First-principles data

- GeSb2SeTe3, sheet, -1% uniaxial strain along a shortest lattice vector: DFT (PBEsol) (remark: doubtful: the gap is so narrow that the bands may be inverted) average electron effective mass 0.10 mₑ
- S2Se3TeZn6 (space group Cm), -3.6% uniaxial strain along [010]: PBE+D3(BJ) average electron effective mass 0.12 mₑ
- Ga3Al2PSb4 (space group Imm2): DFT (PBEsol) (remark: doubtful: the gap is so narrow that the bands may be inverted) average electron effective mass 0.04 mₑ
- LuNbO4 (space group P-4m2): mBJ (remark: doubtful) average electron effective mass 0.89 mₑ